H-decorated O vacancy near the interface of amorphous HfO2 on amorphous InGaZn4O7, z = 0.9 Å into amorphous InGaZn4O7, with z = 0 at interface 2; DFT (r2SCAN) (remark: one site in one model; one charge is only metastable; the glass itself may hold the carrier; the passivant doesn't stay bonded at the defect; a nearby site is lower; a lower state of another sort isn't counted; includes a wider rearrangement of the stack; its depth differs with its charge; the same calculation in HSE06 missed its lab check); ε(+3/+2) − E_VBM, a-InGaZn4O7: -0.60 eV
O vacancy decorated with 2 H atoms near the amorphous Al2O3/amorphous InGaZn4O7 interface, z = 0.4 Å into amorphous Al2O3, with z = 0 at interface 2; TASK (remark: one site in one model; one charge is only metastable; includes a wider rearrangement of the stack; the same calculation in HSE06 missed its lab check); ε(+2/+1) − E_VBM, a-InGaZn4O7: 3.68 eV